First-principles data

Ag7Cu3 in P4mm, (110) surface, 6.0 Å film | PBEsol | surface energy 1.3 J/m2